{"compound": "BaAuSn", "space_group": "P-6m2", "method": "SevenNet-0 (machine-learned potential)", "E_form [eV per atom]": -0.77}